Computed values

crystal  symmetry  system  functional  result
PdSi  Pnma  free-standing [010] NW (diameter 0.99 nm), wire stoichiometry Pd<sub>9</sub>Si<sub>9</sub>, 18 atoms in the 1D unit cell  DFT-r2SCAN  proportion of bulk bonds up to 2.93 Å long missing from the unrelaxed as-cut structure 27 %; undercoordinated atom fraction (as cut, before relaxation) 72 %
W<sub>2</sub>N  I4<sub>1</sub>/amd  free-standing [110] NW (diameter 0.78 nm), wire stoichiometry W<sub>16</sub>N<sub>8</sub>, 24 atoms in the 1D unit cell  DFT-r2SCAN  proportion of bulk bonds up to 2.53 Å long missing from the unrelaxed as-cut structure 27 %; undercoordinated atom fraction (as cut, before relaxation) 58 %